First-principles data

formula	space group	case	theory	remark	workfunction [eV]	lab value
CrB-type YGe	-	(110) facet, 11.8 Å thick film	r2SCAN	-	2.33	-
CrV2S6	C2/m, monoclinic	free-standing 2D crystal, 1 monolayer	LDA	doubtful	5.76	-
LaGa2Al4	Cmmm	(100) surface, 10.6 Å film	PBEsol	-	3.99	-
Pd5Se4	P21/c, monoclinic	(010) facet, 9.2 Å thick film	r2SCAN	-	5.10	-
Al2NiPd3Zr2	P3m1, trigonal	(11-20) facet, 10.5 Å thick film	HSE06	-	4.26	-
GaSb	I-4m2	(100) surface, 8.2 Å film	HSEsol	-	4.55	GaSb (F-43m): work function 4 eV (single crystal, (100) face, p-type)
Cu4Co	-	(0001) slab, around 10 Å thick, {111} surface in the parent cubic setting	WC	-	4.97	-
Ti4SbN2S	P-6m2	(11-20) surface, 6.4 Å film	PBEsol	-	3.81	-
AuSr2	Pnnm, orthorhombic	(001) facet, 9.0 Å thick film	HSE06	-	2.64	-
Al5Cu2	-	(101) slab, around 8 angstroms thick, outermost copper swapped out for cobalt	HSE06	doubtful: the result may owe much to the strain of another method's geometry	4.07	-
AlCoIr2	-	(11-20) slab, thickness ≈ 8 Å	PBEsol	-	4.67	-
In4CuAg2	C2/m, monoclinic	(110) facet, 12.2 Å thick film	r2SCAN	-	4.10	-
C40 niobium disilicide	-	(0001) facet, 6.6 Å thick film	LDA	-	4.32	NbSi2 (P6222): work function 4.19 eV (298 K)
Ni2Fe2Mn	P4/mmm, tetragonal	(110) facet, 3.5 Å thick film	HSE06	-	4.11	-
BiIn3Te4	I4/mmm, tetragonal	(100) facet, 9.4 Å thick film	HSE06	-	4.37	-
SrZn2InGa	Imm2	(010) surface, 8.7 Å film	r2SCAN	-	3.65	-
MgCa4	I4/m, tetragonal	(100) facet, 9.6 Å thick film	HSE06	-	2.72	-
Rh3MnZr4	P4/mmm, tetragonal	(110) facet, 6.8 Å thick film	HSE06	-	3.86	-
PtCu2	P-3m1	(10-10) surface, 9.2 Å film	PBEsol	-	5.08	-
CoRuCaSi2	I-4m2, tetragonal	(100) facet, 8.0 Å thick film	HSE06	-	4.18	-
NiFe3	R-3m, rhombohedral	(0001) facet, 5.7 Å thick film	PBEsol	-	4.15	-
CeCu2Si2	-	(100) film, about 8 Å thick, with La for the outermost Ce	PBEsol+SOC	-	3.83	-
Ag3Te	I4/mmm, tetragonal	(100) facet, 10.7 Å thick film	EV93	-	3.69	-
AlK2F6	-	(10-10) slab, roughly 10 angstroms thick, using the ordered phase's crystallographic axes, outermost potassium atoms replaced by sodium	WC	doubtful	8.27	-